Calculated properties

a (001)-oriented orthorhombic bismuth(III) selenide surface (5.7 Å thick film) was studied in GGA-PBE, where its ionization potential (IP) equals 5.2 eV. a (112̄0)-oriented trigonal ordered Mg₀.₅Zn₀.₅Te surface [#156] (11.0 Å thick film) was studied in PBEsol+D3(BJ), where its CBM depth below vacuum equals 3.5 eV. monoclinic ordered Sc₀.₅Al₀.₅N [#12] was studied in GGA-PBE, where its cell parameter a equals 15.85 angstrom, its b equals 3.050 angstrom and its unit-cell edge length c equals 5.316 angstrom. An atomically thin sheet of monoclinic ordered Hf₀.₆Zr₀.₄S₁.₈Se₀.₂ [#8] (2 layers thick) was studied in rVV10, where its ionization potential (IP) equals 6.3 eV. A Cl-for-Se substitution (site 2 of 3) in trigonal ordered In₀.₅Ga₀.₅Se₀.₇₅Te₀.₂₅ [#156] (with 8.33% chlorine) was studied in r2SCAN+D3(BJ), where its calculated largest eigenvalue gap in the neighborhood of the Fermi level equals 0.726 eV and its calculated E_gap (HOMO-LUMO) equals 0.000 eV. Within GGA-PBE, hexagonal RuIr [#187] is found to have a volume of 14 Å³ per atom. The (100) facet of monoclinic sodium azide (NaN₃) [#12] (14.8 Å thick film) was studied in optB86b-vdW (remark: doubtful: it includes the strain energy of another functional's geometry), where its E_surf equals 0.3 J m-2. Within PBE+D3(BJ), cubic ordered Mg₀.₇₅Cd₀.₂₅O [#215] is found to have a conduction-band effective mass of 0.29 m0. Within GGA-PBE, a (110)-oriented cubic NaIn surface [#221] (16.1 Å thick film) is found to have a mean nearest-neighbour distance of 3.257 angstrom, a geometric slab thickness excluding atomic radii of 15.41 angstrom and a minimum nearest-neighbour distance of 3.176 angstrom. Within r2SCAN+D3(BJ), an atomically thin sheet of monoclinic ordered In₀.₇₅Ga₀.₂₅Se₀.₇₅S₀.₂₅ [#8] (1-layer) is found to have a calculated lowest direct band-gap energy E_dir of 2.016 eV. Within PBEsol+D3, a (112̄0)-oriented trigonal CdZn₂SSe₂ surface [#156] (6.0 Å thick film) is found to have a CBM depth below vacuum of 3.5 eV. GaAlAs2 [Cm] was studied in PW91, where its calculated band gap E_g equals 0.9 eV.